{"compound": "wurtzite GaN", "space_group": "P6_3mc, #186", "system": "nearest-neighbor Sc_Ga–V_N pair, charge +2, spin 1/2, about Cs symmetry, nucleus: Ga with 4 N at 1.92 to 1.98 Å, 6.35 Å from the atom with the most spin, mean of 2 alike", "method": "r2SCAN on HSE06 geometries", "⁶⁹Ga quadrupole coupling constant [MHz]": 13.0, "net spin within the atom's Voronoi cell [electrons]": 0.004}